First-principles data

* diamond-cubic Ge, carbon-nitrogen pair (C<sub>Ge</sub>–N<sub>Ge</sub>), at the measured lattice, charge 0, spin 1/2, about C3v symmetry, nucleus: Ge with 4 Ge at 2.44 to 2.47 Å, 3.54 Å from the atom with the most spin, mean of 3 alike: DD-PBE0 on HSE06 geometries spin density integrated over the atom's Voronoi cell 0.040 electrons
* 4H-SiC (P6<sub>3</sub>mc, #186), aluminum-germanium pair (Al<sub>Si</sub>–Ge<sub>Si</sub>), 4H polytype, charge 0, spin 1/2, on the hexagonal site of Si and the hexagonal site of Si, about C1 symmetry, nucleus: Si with 4 C at 1.87 to 1.90 Å, 1.87 Å from the atom with the most spin: r2SCAN on HSE06 geometries (remark: probably depends on the cell's size) spin density integrated over the atom's Voronoi cell 0.006 electrons
* ordered Hf<sub>0.5</sub>Zr<sub>0.5</sub>O<sub>2</sub> (Pc, #7), tantalum-vacancy pair (Ta<sub>Hf</sub>–v<sub>O</sub>), polar orthorhombic phase, Hf and Zr in alternate (001) planes, charge -2, spin 1/2, on the O site with 1 Hf and 2 Zr at a mean 2.11 Å, about C1 symmetry, nucleus: Ta with 5 O at 2.04 to 2.38 Å and 1 Zr at 2.83 Å, part of the defect and with the most spin: DD-PBE0 on HSE06 geometries spin density integrated over the atom's Voronoi cell 0.601 electrons
* zinc blende Si<sub>0.5</sub>Ge<sub>0.5</sub>, fluorine-oxygen pair (F<sub>i</sub>–O<sub>i</sub>), an ordered alloy, charge 0, spin 1/2, about Cs symmetry, nucleus: F with 1 Si at 1.69 Å, part of the defect, 4.48 Å from the atom with the most spin: HSE06 (remark: this charge is never the stable one; sensitive to the k-mesh) spin density integrated over the atom's Voronoi cell 0.010 electrons, p-orbital spin population in the atom's PAW sphere 0.007 electrons
* beta-Ga2O3 (C2/m), C on O's site next to Ge on Ga's site, charge 0, spin 1/2, on the Ga site with 4 O at a mean 1.84 Å and the O site with 3 Ga at a mean 1.87 Å, about C1 symmetry, nucleus: C with 1 Ge at 1.83 Å and 2 Ga at 1.89 to 1.93 Å, part of the defect and with the most spin: r2SCAN on HSE06 geometries spin density integrated over the atom's Voronoi cell 0.811 electrons
* HfSiO<sub>4</sub> (I4<sub>1</sub>/amd, #141), boron-silicon pair (B<sub>Si</sub>–Si<sub>Hf</sub>), charge 0, spin 1/2, about C1 symmetry, nucleus: Si with 4 O at 1.59 to 1.66 Å, 3.13 Å from the atom with the most spin: PBEsol on HSE06 geometries (remark: a lower, rearranged state exists) spin density integrated over the atom's Voronoi cell 0.008 electrons
* β-Si<sub>3</sub>N<sub>4</sub> (P6<sub>3</sub>/m, #176), iridium atom occupying a silicon lattice site, charge -2, spin 1/2, about C1 symmetry, nucleus: Ir with 5 N at 2.01 to 2.43 Å, part of the defect and with the most spin: PBEsol on HSE06 geometries (remark: the ground state is unsure) spin density integrated over the atom's Voronoi cell 0.565 electrons
* HfO2 (Pca21), F on O's site next to interstitial H, charge -1, spin 1/2, on the O site with 3 Hf at a mean 2.10 Å, about C1 symmetry, nucleus: Hf with 6 O at 2.10 to 2.41 Å, 1 F at 2.13 Å and 1 H at 2.19 Å, 3.52 Å from the atom with the most spin: PBEsol on HSE06 geometries (remark: this charge is never the stable one; the electron may be partly the host's own) spin density integrated over the atom's Voronoi cell 0.171 electrons
* rutile TiO2 (P42/mnm), Mn on Ti's site, charge 0, spin 3/2, about D2h symmetry, nucleus: Ti with 6 O at 1.92 to 2.00 Å, 3.56 Å from the atom with the most spin, mean of 4 alike: PBEsol on HSE06 geometries spin density integrated over the atom's Voronoi cell 0.009 electrons
* diamond cubic Si, gold-antimony pair (Au<sub>Si</sub>–Sb<sub>Si</sub>), charge -1, spin 1/2, about Cs symmetry, nucleus: Si with 3 Si at 2.32 to 2.33 Å and 1 Au at 2.35 Å, 2.35 Å from the atom with the most spin: DD-PBE0 on HSE06 geometries spin density integrated over the atom's Voronoi cell 0.015 electrons
* wurtzite GaN (P6<sub>3</sub>mc, #186), iron-silicon pair (Fe<sub>Ga</sub>–Si<sub>Ga</sub>), charge +1, spin 5/2, about C1 symmetry, nucleus: Fe with 4 N at 1.95 to 2.03 Å, part of the defect and with the most spin: HSE06 spin density integrated over the atom's Voronoi cell 4.142 electrons, spin-up minus spin-down s occupation in the atom's PAW sphere 0.018 electrons, p-orbital spin population in the atom's PAW sphere 0.090 electrons, d-projected spin magnetization within the atom's PAW sphere 3.940 electrons
* cubic GaAs, silicon-vacancy pair (Si<sub>As</sub>–v<sub>As</sub>), charge +1, spin 1/2, about Cs symmetry, nucleus: Ga with 3 As at 2.40 Å, 4.34 Å from the atom with the most spin, mean of 2 alike: HSE06 (remark: this charge is never the stable one) spin density integrated over the atom's Voronoi cell 0.086 electrons, spin-up minus spin-down s occupation in the atom's PAW sphere 0.002 electrons, p-orbital spin population in the atom's PAW sphere 0.030 electrons, d-projected spin magnetization within the atom's PAW sphere 0.001 electrons
* sinoite (Si<sub>2</sub>N<sub>2</sub>O), aluminum-boron pair (Al<sub>Si</sub>–B<sub>Si</sub>), charge +1, spin 3/2, about C1 symmetry, nucleus: Si with 1 O at 1.60 Å and 3 N at 1.70 to 1.77 Å, 3.45 Å from the atom with the most spin: PBEsol on HSE06 geometries spin density integrated over the atom's Voronoi cell -0.001 electrons
* B1 MgO, iron atom occupying a magnesium lattice site, charge +2, spin 2, about D4h symmetry, nucleus: Fe with 6 O at 1.90 to 2.09 Å, part of the defect and with the most spin: DD-PBE0 on HSE06 geometries spin density integrated over the atom's Voronoi cell 3.761 electrons
* argutite (GeO<sub>2</sub>), vanadium atom occupying a germanium lattice site, charge -1, spin 1, about D2h symmetry, nucleus: V with 6 O at 1.97 Å, part of the defect and with the most spin: PBEsol on HSE06 geometries spin density integrated over the atom's Voronoi cell 1.721 electrons
* quartz (SiO<sub>2</sub>) (P3<sub>2</sub>21, #154), boron-lithium pair (B<sub>Si</sub>–Li<sub>i</sub>), charge -1, spin 1/2, about C1 symmetry, nucleus: Si with 4 O at 1.60 to 1.63 Å, 3.17 Å from the atom with the most spin: PBEsol on HSE06 geometries (remark: this charge is never the stable one) spin density integrated over the atom's Voronoi cell 0.015 electrons